Simulation summary

Compound, Space group, Case, Theory, Remark, Result
Ta2Si, I4/mcm, "Ti substituting for Ta, 1 in 16", MS-PBEl, -, average DOS within approximately ±0.4 eV of the Fermi level 0.578 states/eV per atom
Eu1 Mg2 Sb2, P-3m1, "substitutional As on the Sb site (As_Sb), doped with 8.33% arsenic", DFT-HSE06, -, average DOS within approximately ±0.4 eV of the Fermi level 0.003 states/eV per atom; total magnetic moment per cell 42 μB; maximum local spin moment 6.997 μB
Ca2 Ir3 Ru1 Si4, P-4m2, "substitutional Pd on the Ru site (Pd_Ru), on 1 of 4 sublattice sites", DFT-r2SCAN, -, average DOS within approximately ±0.4 eV of the Fermi level 0.431 states/eV per atom
C1 N1 Nb2, P-6m2, "substitutional As on the N site (As_N) (site 2 of 2), on 1 of 12 sublattice sites", OFR2, -, average DOS within approximately ±0.4 eV of the Fermi level 0.519 states/eV per atom
Bi2 In2 Sn1, C2/m, "substitutional Tl on the In site (Tl_In) (2-fold site), on 1 of 12 sublattice sites", DFT-PBEsol, doubtful, average DOS within approximately ±0.4 eV of the Fermi level 0.460 states/eV per atom
Ni1 P1 V1, P-62m, "substitutional Cu on the Ni site (Cu_Ni), on 1 of 9 sublattice sites", DFT-HSE06, "doubtful: the average over energy may be far from the value at the Fermi level itself, and can even change the other way", average DOS within approximately ±0.4 eV of the Fermi level 0.373 states/eV per atom
Ag1 As3 Ca2 Cu4, C222, "substitutional Te on the As site (Te_As) (4-fold site), on 1 of 9 sublattice sites", DFT-r2SCAN, -, average DOS within approximately ±0.4 eV of the Fermi level 0.284 states/eV per atom
Sr3Pd4Sb4, Pmmm, -, DFT-PBEsol, -, average DOS within approximately ±0.4 eV of the Fermi level 0.359 states/eV per atom
C3 Nb5 W1, P3m1, "substitutional Ta on the W site (Ta_W), on 1 of 4 sublattice sites", rVV10, -, average DOS within approximately ±0.4 eV of the Fermi level 0.445 states/eV per atom
Cr2 Cu1 Te4, I4₁/amd, "substitutional Ga on the Cu site (Ga_Cu), on 1 of 4 sublattice sites", r2SCAN+rVV10, -, average DOS within approximately ±0.4 eV of the Fermi level 0.234 states/eV per atom; electron spin polarization in an energy window around EF 34.84 %; total magnetic moment per cell 23.02 μB; maximum local spin moment 3.236 μB
Nb₂CP MAX phase, -, "neutral vacant P site (Va_P), 32-atom simulation cell", DFT-r2SCAN, -, average DOS within approximately ±0.4 eV of the Fermi level 0.360 states/eV per atom
Cu3 Ni1, C2/m, "neutral vacant Cu site (Va_Cu) (site 2 of 3), 32-atom simulation cell", DFT-r2SCAN, "doubtful: the average over energy may be far from the value at the Fermi level itself, and can even change the other way", average DOS within approximately ±0.4 eV of the Fermi level 0.545 states/eV per atom